DFT results

1. amorphous Fe66B20W14: r2SCAN meta-GGA (remark: a learned potential made the glass) density 9.659 g/cm³, average coordination number Z 12.2, mean bond length ⟨d⟩ 2.516 Å, per-atom formation energy 0.108 eV per atom